Computed values

CaMg$_3$O$_4$ (No. 47), holes
functional: HSE06 with spin–orbit coupling
Seebeck coefficient at 300 K and a carrier concentration of 1e+18 cm⁻³: 625 uV/K
Seebeck coefficient at 300 K and a carrier concentration of 1e+19 cm⁻³: 428 uV/K
Seebeck coefficient at 300 K and a carrier concentration of 1e+20 cm⁻³: 239 uV/K
Seebeck coefficient at 300 K and a carrier concentration of 1e+21 cm⁻³: 92 uV/K

HfGeS (No. 129)
functional: r²SCAN
Hf phonon band center: 124 cm^-1
Ge phonon band center: 194 cm^-1
S phonon band center: 269 cm^-1

USi$_3$ (No. 221)
functional: r²SCAN
formation energy from the elements: -0.31 eV atom⁻¹
lab value: formation enthalpy = -130.6 kJ/mol (298 K)

CdZnSe2 (R3m)
functional: r²SCAN+rVV10 and r²SCAN
highest thickness-shear piezoelectric coupling K²: 0.7 %
maximum effective transverse piezoelectric coefficient e$_{31}$,f: 0.17 C/m²
highest piezoelectric harvester figure of merit: 0.3 GPa

SrLaAgTe$_2$Se (No. 63), at 300 K
functional: r²SCAN+rVV10
wavenumber below which modes carry 50% of the heat in a polycrystal with 100 nm grains: 40 cm^-1
wavenumber below which modes carry 90% of the heat in a polycrystal with 100 nm grains: 104 cm^-1

ordered In$_{0.875}$Al$_{0.125}$As (No. 216), holes
functional: r²SCAN with spin–orbit coupling
remark: The undoped crystal's own electrons and holes change the coefficient by 10 μV/K or more up to 10¹⁸ per cm³ at 600 K and up to 10¹⁹ at 900 K, and the second set's often at heavier doping and lower temperature too. Those values, of which some even have their sign reversed, hang on the gap, and on giving electrons and holes the same relaxation time. r2SCAN usually makes a gap too narrow. HSE06 gives these bands a gap of 0.63 eV
Seebeck coefficient at 600 K and a carrier concentration of 1e+18 cm⁻³: 220 uV/K
Seebeck coefficient at 600 K and a carrier concentration of 1e+19 cm⁻³: 373 uV/K
Seebeck coefficient at 600 K and a carrier concentration of 1e+20 cm⁻³: 198 uV/K
Seebeck coefficient at 600 K and a carrier concentration of 1e+21 cm⁻³: 79 uV/K

ordered SrTe$_{0.8}$Se$_{0.2}$ (No. 139), at 600 K
functional: r²SCAN+rVV10
lattice contribution to the thermal conductivity along a within one grain of size 100 nm: 2.6 W m⁻¹ K⁻¹
κ$_L$ along b in a single 100 nm grain: 2.6 W m⁻¹ K⁻¹
lattice contribution to the thermal conductivity along c within one grain of size 100 nm: 1.7 W m⁻¹ K⁻¹

Sr3O2(AsO4) (Cmc21)
functional: r²SCAN and HSE06
remark: signs depend on the cell's orientation
piezoelectric strain tensor component d$_{15}$: 2.5 pC/N
piezoelectric strain tensor component d$_{24}$: -3.3 pC/N
piezoelectric strain tensor component d$_{31}$: 0.7 pC/N
piezoelectric strain tensor component d$_{32}$: -3.0 pC/N
piezoelectric strain tensor component d$_{33}$: -2.5 pC/N